{"compound": "AgCuIn₂S₄", "space_group": "I4̄, no. 82", "method": "r²SCAN", "volume [Å³/atom]": 22.8}